First-principles data

Calculations on the (11-20) facet of Cr2GaN [R3m] (5.7 Å film) with PBEsol yield a density of states within about 0.2 eV of the Fermi level of 0.688 states/eV per atom and a spin polarisation near the Fermi level of 12.73 %.
Calculations on a Be(B) center (6-fold site) in alpha-B (8.33% Be) with WC (remark: doubtful: the moment doesn't fit the electron count, so bands are partly filled on this k-mesh) yield a net spin moment of the cell of 0.587 μB and a largest spin moment on one atom of 0.100 μB.
Calculations on a neutral V(Pd) center (next to 2 Bi, 8 Pd and 2 Ti) in TiPd6Bi [P4/mmm] (32-atom cell, from the pure elements) with r2SCAN+SOC (remark: doubtful: it includes the strain energy of another functional's geometry) yield a formation energy of 1.36 eV.
Calculations on SiO2 [Cmc2_1] with vdW-DF-C09 (remark: doubtful: it includes the strain energy of another functional's geometry) yield a formation energy of -2.76 eV/atom. As measured, SiO2 (phase not stated) has a formation enthalpy of -910.9 kJ/mol, or -3.147 eV/atom (298 K).